Computed values

formula & symmetry & case & method & remark & result \\
\hline
the gas-phase dissociative electron attachment e⁻ + Ni(NH2) → Ni + NH2⁻ & - & - & CCSD(T)//ωB97X-D3(BJ) & not checked against measurements; spin-contaminated & thermochemical threshold Eth(0 K) 2.16 eV \\
tantalum & Im-3m & unsupported nanowire of diameter 0.75 nm with its axis along [111], made, 7 atoms per unit cell, T = 300 K, transport along the wire axis & PBEsol on rescaled r²SCAN geometries & not checked against measurements; functionals differ widely on its moments & ballistic conductance Gb 8.89 G₀; G_ballistic/A 1.58 ×10¹⁵ S/m²; per-area ballistic conductance ratio (G/A)/(G/A)_bulk 0.879; (σ/τ)/(σ/τ)_bulk at equal constant τ 0.698 \\
corundum (alumina) & - & nearest-neighbor V_Al–Cl_O pair, charge -1, spin 1/2, about C1 symmetry, nucleus: Al with 6 O at 1.85 to 1.97 Å, 4.0 Å from the atom with the most spin & HSE06 hybrid DFT & the isotropic part lacks core polarization & smallest-magnitude principal value of the ²⁷Al hyperfine tensor 2.52 MHz; intermediate-magnitude principal value of the ²⁷Al hyperfine tensor 2.62 MHz; largest-magnitude principal component of A(²⁷Al) 7.32 MHz \\
the gas-phase dissociative ionization e⁻ + InHMeCl → InHCl⁺ + CH3 + 2 e⁻ & - & - & r²SCAN-D4//ωB97X-D3(BJ) & not checked against measurements & thermochemical threshold Eth(0 K) 9.92 eV \\
a-In-Ga-Zn-O (In:Ga:Zn = 2:3:1) containing an O_i defect & - & Q = -1, O coordination: 3 × In at 2.25, 2.44, 2.56 Å & r2SCAN meta-GGA & a learned potential made the glass & Bader charge q_Bader of that O -0.82 e \\
amorphous mixed oxide of indium, gallium and zinc in the atomic proportions 1:3:6 & - & O atom (bonded to 2 Ga and 2 Zn; 3.21 Å from the defect) at an O vacancy (charge +2; the missing O was bonded to 1 In and 2 Zn; nearest metals In at 2.3 Å, Zn at 2.6 Å, Zn at 2.9 Å, Zn at 2.9 Å and Zn at 3.1 Å) & HSE06 on r²SCAN geometries & such values missed their lab check; a learned potential made the glass & NQCC C_Q for ¹⁷O -1.62 MHz \\
ZrC & Fm-3m & cleavage on the (211) plane, a cut that shares one atomic plane's atoms between the two sides, with C outermost on one side and Zr on the other & PBEsol on rescaled r²SCAN geometries & not checked against measurements; may be of another magnetic state; may depend on the slab's thickness; a molecule has left the face, so the crystal has begun to decompose & ideal work of separation to form two surfaces relaxed with (1×1) periodicity 5.90 J m-2 \\
amorphous mixed oxide of indium, gallium and zinc in the atomic proportions 5:1:3 & - & Ga atom (bonded to 5 O; 2.94 Å from the defect) at interstitial H (charge -1; as a hydroxyl; nearest metals Zn at 2.4 Å, In at 2.6 Å, Zn at 2.6 Å, In at 2.7 Å and Zn at 2.9 Å) & LAK on r²SCAN geometries & such values missed their lab check; a learned potential made the glass; it may ionize in a larger cell; metals trap two of the electrons, and in HSE06 such forms are almost never as stable as charge +1; includes a lasting rearrangement of the glass & ⁷¹Ga quadrupole coupling constant (C_Q) -5.8 MHz \\
nickel impurity at the (11-21)[1-100] symmetric tilt boundary in hexagonal close-packed ruthenium & - & area per solute atom of 0.84 nm² & GGA-PBEsol & the same calculation in r2SCAN missed its lab check & ΔE_seg for the most stable segregation site, bulk Ru substitutional reference (negative = attractive) -0.42 eV \\
wurtzite Al0.83Sc0.17N doped with 8.33% Gd on the cation sites & - & fully relaxed, single Al36Sc8Gd4N48 SQS & r2SCAN meta-GGA & the same calculation in r2SCAN+rVV10 missed its lab check & high-frequency relative permittivity ε∞ perpendicular to c 4.90; εzz^∞ (z ∥ c) 5.08 \\
4-layer stack of H-MoTe2 in AbA BcB CaC AbA stacking & - & site order bottom to top, uppercase = anion, symmetric double-gate doping, Tel = 300 K, fixed ions & rev-vdW-DF2 & not checked against measurements & fraction of the 2DEG in layer 3 from the bottom at sheet density ns = 1×10¹³ cm⁻² 0.22; fraction of the 2DEG in layer 4 from the bottom at sheet density ns = 1×10¹³ cm⁻² 0.07; fraction of the 2DEG in layer 1 from the bottom at sheet density ns = 3×10¹³ cm⁻² 0.32; fraction of the 2DEG in layer 2 from the bottom at sheet density ns = 3×10¹³ cm⁻² 0.32; fraction of the 2DEG in layer 3 from the bottom at sheet density ns = 3×10¹³ cm⁻² 0.23; fraction of the 2DEG in layer 4 from the bottom at sheet density ns = 3×10¹³ cm⁻² 0.12 \\
(110) face of silicon in which every outermost atom carries one hydrogen atom & - & reaction Si-H* + SiHCl3 → Si-Cl* + SiH2Cl2, 1.25 nm² surface unit cell, gas-phase pressure of 10 Pa & transition-state theory on r²SCAN+rVV10 & this method missed its lab check on sticking probabilities & Arrhenius activation energy at 250 °C, relative to the adsorbed state 1.90 eV; log10 of the forward prefactor in s⁻¹ at 250 °C, with the adsorbed state as the initial state 11.9; log k (base 10, k in s⁻¹) for the surface reaction from the adsorbed state at 250 °C -6.4; base-10 logarithm of the reverse rate coefficient in s⁻¹ at 250 °C -6.5; log10 γ (γ = reaction probability per collision) at 250 °C -20.6 \\
dihafnium silicide & I4/mcm & C_i center & r²SCAN + defect scattering theory & not checked against measurements & isotropic average of the dilute-limit defect resistivity per at.% 55.6 μΩ cm per at.%; dρ_0,a/dc (c → 0) 71.0 μΩ cm per at.%; specific residual resistivity along the c axis (dilute limit) 24.7 μΩ cm per at.% \\
SiO2/Si3N4 (model 2) & - & N dangling bond (backed by two Si) (charge -1; 5.1 Å into the amorphous Si3N4 from the interface; nearest its centre are N at 0.0 Å, Si at 1.6 Å and Si at 1.6 Å) in a stack & PBEsol on HSE06 geometries & atoms' shifts narrowly missed their lab check; one small model of the interface & initial-state N 1s core-electron binding energy shift (ΔCEBE) induced by the defect on one atom lying 2.8 Å from its centre, the lower in value of 2 classes at that radius -0.82 eV; defect-induced N 1s XPS binding energy shift in the initial-state approximation for the one atom of the higher-valued of 2 types located 2.8 Å from the center of the defect -0.68 eV; initial-state N 1s core-electron binding energy shift (ΔCEBE) induced by the defect on one atom lying 2.9 Å from its centre, the lower in value of 2 classes at that radius -0.74 eV; defect-induced N 1s XPS binding energy shift in the initial-state approximation for the one atom of the higher-valued of 2 types located 2.9 Å from the center of the defect -0.59 eV; initial-state shift in the 2p binding energy of one silicon atom caused by the defect centered 3.2 Å away -0.62 eV; initial-state shift in the 1s binding energy of one nitrogen atom caused by the defect centered 3.5 Å away -0.57 eV \\
hafnium & P6_3/mmc & vacancy-mediated migration of Co, on the Hf sublattice, in a pair with one Hf vacancy & RPBE on r²SCAN geometries & the same calculation in r2SCAN missed its lab check on differences between solutes; a lower path may be missing; may be too low, as another hop didn't converge & Q with thermal equilibrium vacancies 2.85 eV; activation energy of diffusion at a fixed vacancy concentration 0.61 eV \\
amorphous In-Ga-Zn oxide (In:Ga:Zn = 1:1:4) & - & Zn atom (bonded to 4 O at 1.92 to 2.08 Å), defect-free, quenched sample 1 & HSE06 on r²SCAN geometries & such values missed their lab check; a learned potential made the glass & zinc-67 quadrupolar coupling C_Q 27.5 MHz \\
the gas-phase ion-pair formation e⁻ + phenol → OPh⁺ + H⁻ + e⁻ & - & - & r²SCAN-D4//ωB97X-D3(BJ) & not checked against measurements & thermochemical threshold Eth(0 K) 11.58 eV \\
rhombohedral perovskite lanthanum aluminate & - & diffusion of interstitial N, path: the lowest for long-range travel, charge -1 & r2SCAN meta-GGA & rough, as the host's stress is far from linear; a rival form or path lies close; not checked against measurements & migration volume (positive if pressure raises the barrier) 1.6 Å3; slope of migration energy vs. tensile biaxial strain in the (001) plane 4 meV/%; min. dE_m/dε over orientations (uniaxial stress ∥ [100], tensile ε > 0) -157 meV/%; max. dE_m/dε over orientations (uniaxial stress ∥ [100], tensile ε > 0) 93 meV/% \\
B-niobium pentoxide & - & Ta_i center & HSE06 hybrid DFT & the guest may have taken a host atom's site; this charge state isn't settled & distance between Ta and its nearest neighbor O in the +5 charge state 1.92 angstrom; distance between Ta and its nearest neighbor O in the +3 charge state 1.82 angstrom; distance between Ta and its nearest neighbor O in the +2 charge state 1.83 angstrom; distance between Ta and its nearest neighbor O in the +1 charge state 1.83 angstrom \\
gaseous BFI & - & name: fluoroiodoboron & ωB97M-V//ωB97X-D3(BJ) & - & energy of the optimised cation relative to the vertically ionised molecule -1.39 eV; energy of the optimised anion relative to the vertically formed anion -1.01 eV \\
amorphous ternary oxide containing gallium and zinc in a mole ratio of 1 to 1 & - & O atom (neighbours Ga at 1.82 Å (which has 4 O), Zn at 1.97 Å (3 O), Zn at 1.98 Å (4 O); 2.76 Å from the defect) at interstitial H (charge -1; as H on metal; nearest metals Zn at 1.7 Å, Zn at 1.9 Å, Ga at 2.4 Å, Ga at 3.2 Å and Zn at 3.3 Å) & HSE06 on r²SCAN geometries & such values missed their lab check; a learned potential made the glass; usually not the lowest form at this charge & NQCC C_Q for ¹⁷O 4.04 MHz; EFG asymmetry parameter η 0.46 \\
reaction CO* → C* + O* on Mo/Si-terminated tetragonal MoSi2(110) & - & - & harmonic transition-state theory on r²SCAN+rVV10//rev-vdW-DF2 & the same calculation in rev-vdW-DF2 missed its lab check on barriers; a much lower path may exist & log₁₀ of the forward rate constant kf (s⁻¹) at 200 °C -5.9; log₁₀ of the forward rate constant kf (s⁻¹) at 300 °C -2.8; log₁₀ of the forward rate constant kf (s⁻¹) at 400 °C -0.7; log10 of the reverse reaction rate per site in s⁻¹ at unit coverages and 300 °C -6.9; log10 of the reactive uptake coefficient per gas-surface collision at T = 300 °C -0.8 \\
one Ag atom on free-standing pristine monolayer 1T-PtS2 & - & - & HSE06+rVV10 on r²SCAN+rVV10 geometries & the same calculation in r2SCAN+rVV10 missed its lab check & Eb at the lowest-energy site, relative to the free atom (positive = bound) 1.20 eV \\
aqueous conversion of [CdCl(OH)(H2O)3] (distorted trigonal bipyramidal, singlet) to [CdCl(OH)(H2O)] (T-shaped, singlet) & - & mass-balanced with liquid-phase water & r²SCAN-D4/SMD//B3LYP-D4 with no outer waters & not checked against measurements & ΔG°(25 °C) 12.0 kJ mol⁻¹ \\